Simulation summary

Compound	Symmetry	System	Functional	Shortest Bi–As bond length, q = +2 [angstrom]	Bi dopant offset from the lattice site at q = +2 [angstrom]	Shortest Bi–As bond length, q = +1 [angstrom]	Bi dopant offset from the lattice site at q = +1 [angstrom]	Shortest Bi–As bond length, q = 0 [angstrom]	Bi dopant offset from the lattice site at q = 0 [angstrom]
InAl3As4	P-43m	Bi on Al's site, an ordered alloy	HSE06	2.68	0.00	2.75	0.00	2.79	0.01